First-principles data

According to r2SCAN meta-GGA, RhCoSrGe$_2$ in I-4m2 has a mean Sr Bader volume of 17.8 Å3, a mean Co Bader volume of 14.5 Å3, a mean Rh Bader volume of 19.9 Å3 and a mean Ge Bader volume of 19.8 Å3.